At the HSE06 level, Y on Si's site in 4H-SiC (P63mc) (on the 2a site with 4 C neighbours at a mean 1.88 Å) shows a distance between Y and its nearest neighbor C in the +1 charge state of 2.21 angstrom, an Y off-site displacement, q = +1 of 0.23 angstrom, a distance between Y and its nearest neighbor C in the 0 charge state of 2.20 angstrom, an Y off-site displacement, q = 0 of 0.19 angstrom, a distance between Y and its nearest neighbor C in the -1 charge state of 2.20 angstrom and an Y off-site displacement, q = -1 of 0.08 angstrom.